Calculated properties

bare Ru(0001), reaction Ru(chd)(CO)3 → C9H7O3Ru* + H* (by C-H scission; Ru(chd)(CO)3 = tricarbonyl(1,3-cyclohexadiene)ruthenium) at a full inhibitor layer of pyridine (bound by pyridine → pyridine*; 2.5 per nm²), 1.57 nm² cell by r2SCAN+rVV10 (remark: not checked against measurements; no path to this product was searched; the inhibitors move aside, over an unknown barrier) -> reaction energy from the separated reactants to the adsorbed products -2.39 eV
a free-standing (11-20) film of 4 cation layers cut from α (corundum, R-3c) Ga2O3, indexed on a 5.0 × 5.0 × 13.4 Å cell, bare by r2SCAN+rVV10 (remark: not checked against measurements; it may have no barrier to the lower form; only metastable) -> σ_surf along the 5.33 Å cell vector (tension-positive convention) 0.97 N/m, transverse surface stress (90° to the 5.33 Å cell axis, tensile > 0) 3.37 N/m, surface shear stress magnitude along the 5.33 Å cell vector 1.28 N/m